Computed values

According to rev-vdW-DF2, V4CuAgGa2 [Pm] (remark: doubtful: it includes the strain energy of another functional's geometry) has a formation energy referenced to the P21/m phases of V<sub>2</sub>CuGa and V<sub>2</sub>AgGa of 10.39 meV per atom.